Computed values

When substitutional Co on the Cu site in chalcopyrite CuBSe₂ is calculated with DFT-HSE06, the charge-state transition level (0/+) referenced to the VBM is 0.54 eV and the charge-state transition level (0/+) under the CBM is 1.86 eV.

We ran r2SCAN with HSE06 band edges on substitutional W on the La site in hexagonal lanthanum oxide (P-3m1, no. 164) (remark: further charges may be stable) and found that its charge-state transition level (2+/3+) referenced to the VBM is 3.40 eV, its charge-state transition level (2+/3+) under the CBM is 1.89 eV, its charge-state transition level (0/2+) referenced to the VBM is 3.68 eV, its charge-state transition level (0/2+) under the CBM is 1.61 eV, its charge-state transition level (-/0) referenced to the VBM is 4.25 eV and its charge-state transition level (-/0) under the CBM is 1.04 eV.